formula & functional & remark & refractive index at 1550 nm \\
\hline
amorphous As36Ge26Se38 & r2SCAN with HSE06's shift & a learned potential made the glass & 3.167 \\